First-principles data

Within r2SCAN + SOC, holes in monoclinic Ag2CdSiTe3S in #8 (remark: The undoped crystal's own electrons and holes change the coefficient by 10 μV/K or more up to 10¹⁹ per cm³ at 900 K, and the second set's often at heavier doping and lower temperature too. Those values hang on the gap, and on giving electrons and holes the same relaxation time. r2SCAN usually makes a gap too narrow. HSE06 gives these bands a gap of 1.13 eV) is found to have a Seebeck coefficient at 900 K (doping 1e+18 per cm³) of 202 μV/K, a Seebeck coefficient at 900 K (doping 1e+19 per cm³) of 468 μV/K, a Seebeck coefficient at 900 K (doping 1e+20 per cm³) of 286 μV/K and a Seebeck coefficient at 900 K (doping 1e+21 per cm³) of 122 μV/K.